Simulation summary

| crystal | symmetry | case | functional | remark | result |
|---|---|---|---|---|---|
| S$_{16}$SbTi$_{9}$ | P$\bar{3}$m1, No. 164 | - | r2SCAN | the magnetic order is undecided | maximum magnetic moment on an individual atom 0.09 Bohr magnetons; magnetisation μ$_{0M}$ 0.02 T; magnitude of the spin polarization at the Fermi level 10 %; ferromagnetic stabilization energy relative to the lowest competing magnetic order 0.0 meV per magnetic atom |
| W4SiB4H | Imm2 | - | r2SCAN | - | density 13.64 g/cm³; energy of cohesion 6.44 eV per atom; total density of states (TDOS) at E$_{F}$ 0.31 per eV per atom |
| MnO$_{8}$Sn$_{3}$ | Cmmm, No. 65 | - | r2SCAN+rVV10 | - | maximum magnetic moment on an individual atom 2.46 Bohr magnetons; magnetisation μ$_{0M}$ 0.00 T; ferromagnetic stabilization energy relative to the lowest competing magnetic order -25 meV per magnetic atom |
| Hf2OsSi2 | C2/m | - | r2SCAN | - | density 12.11 g/cm³; E$_{hull}$ (compound itself excluded from the hull) 46 meV per atom; energy of cohesion 6.88 eV per atom; total density of states (TDOS) at E$_{F}$ 0.30 per eV per atom |
| Ba$_{4}$F$_{20}$Nb$_{3}$ | Cc, No. 9 | - | r2SCAN | - | ΔH$_{f}$ -3.72 eV per atom |
| N$_{4}$OSiThY$_{2}$ | Fmm2, No. 42 | (011) slab | r2SCAN | may be polar | surface energy γ 1.74 J m⁻² |
| Zr(CN2)2 | P42/mnm | - | r2SCAN | - | average volume per atom 17.5 Å³/atom |
| Ge$_{4}$Zr$_{5}$ | P4$_{1}$2$_{1}$2, No. 92 | (211) slab | r2SCAN | - | surface energy γ 1.82 J m⁻² |
| ClN$_{47}$W$_{24}$ | C2, No. 5 | (001) slab | r2SCAN | may be polar | surface energy γ 1.44 J m⁻² |
| MgS$_{4}$Tb$_{2}$ | Fd$\bar{3}$m, No. 227 | - | r2SCAN | - | ΔH$_{f}$ -2.18 eV per atom |
| YAlGeO5 | Pbam | - | r2SCAN | - | modulus of rigidity (G) 107 GPa; modulus of elasticity in tension 273 GPa |
| TiMoN2 | R-3m | - | r2SCAN | - | density 7.32 g/cm³; E$_{hull}$ (compound itself excluded from the hull) 159 meV per atom; energy of cohesion 6.06 eV per atom; total density of states (TDOS) at E$_{F}$ 0.50 per eV per atom |
| LuBiO4 | P4/nbm | - | DD-r2SCANH with spin-orbit coupling | - | theoretical band gap 2.75 eV |
| MgS$_{2}$ | Pa$\bar{3}$, No. 205 | - | HSE06 | - | ΔH$_{f}$ -1.05 eV per atom |
| BBeCo$_{47}$Si$_{23}$ | Pm, No. 6 | - | r2SCAN | - | modulus of rigidity (G) 111 GPa; modulus of elasticity in tension 288 GPa |
| CuNbO$_{3}$ | C2/m, No. 12 | - | r2SCAN+rVV10 | - | DOS effective mass of electrons m$_{de}$ 11.79 m_e; valence-band DOS effective mass 18.83 m_e; smallest splitting between the lowest and next conduction bands near the conduction band minimum 0.40 eV; electron effective mass in the lightest direction 1.54 m_e; absolute CBM offset between spin channels 0.00 eV; vertical energy gap from the conduction band edge to the next band up 0.68 eV |